Relaxed structures from a DFT study of Ta on Hf's site in HfZrO4 (P-1)

They can include metastable forms and reference structures, such as a clean host or a free molecule. Learned potentials proposed many of the starting structures, and made any amorphous part.

A periodic cell (Hf11O48TaZr12, charge -3), relaxed in DD-RSH-CAM:
72
Lattice="-6.0065 5.1987 -5.2178 -6.0416 -5.2094 -5.2139 -3.3502 0.0228 10.493" pbc="T T T"
O -8.57 -0.876 -7.074
Zr -10.233 0.26 -6.739
Hf -7.38 -2.375 -6.326
Hf -7.348 2.831 -6.294
O -9.039 1.724 -5.958
O -10.982 -1.237 -5.33
O -6.507 -3.877 -5.214
O -6.21 1.264 -5.116
O -11.352 1.301 -5.041
O -8.227 -1.643 -4.526
O -8.066 3.483 -4.418
Ta -4.841 -2.877 -4.16
Hf -9.818 -2.799 -4.156
Hf -9.759 2.393 -4.081
Zr -12.062 -0.195 -3.659
Zr -6.846 -0.341 -3.649
O -8.645 0.877 -3.345
O -10.502 -1.336 -2.715
O -5.292 3.851 -2.716
O -5.174 -1.332 -2.605
O -5.804 1.375 -2.478
O -5.857 -3.906 -2.416
O -10.95 1.359 -2.417
O -12.8 -0.876 -1.776
O -7.651 -0.893 -1.772
O -2.49 -0.841 -1.803
O -7.645 4.314 -1.811
Zr -9.352 0.241 -1.505
Zr -4.269 0.217 -1.52
Zr -14.523 0.252 -1.408
Hf -6.435 -2.372 -1.082
Hf -6.449 2.849 -1.089
O -3.099 1.771 -0.832
O -8.162 -3.495 -0.735
O -8.164 1.726 -0.746
O -10.038 -1.264 -0.111
O -4.898 -1.249 -0.045
O -5.38 1.281 0.147
O -10.482 1.295 0.172
O -12.355 -1.702 0.82
O -7.233 -1.68 0.812
O -7.227 3.528 0.815
Hf -8.942 -2.805 1.124
Hf -8.919 2.403 1.131
Zr -0.79 -0.134 1.495
Zr -11.205 -0.177 1.577
Zr -6.023 -0.212 1.555
O -7.725 -4.261 1.889
O -12.814 0.936 1.928
O -7.721 0.925 1.868
O -2.596 0.961 1.85
O -9.594 -1.317 2.517
O -4.454 -1.324 2.531
O -9.579 3.872 2.518
O -10.059 -3.833 2.729
O -10.025 1.368 2.787
O -4.917 1.354 2.765
O -6.775 -0.877 3.429
Zr -3.316 0.247 3.698
Zr -8.489 0.245 3.763
Hf -5.617 -2.364 4.219
Hf -5.564 2.84 4.161
O -7.345 -3.441 4.49
O -7.251 1.719 4.475
O -9.133 -1.244 5.122
O -4.026 -1.249 5.132
O -9.121 3.898 5.121
O -4.452 1.288 5.359
O -6.357 -1.701 6.062
Hf -8.042 2.404 6.36
Zr -5.165 -0.221 6.78
O -6.848 0.912 7.075
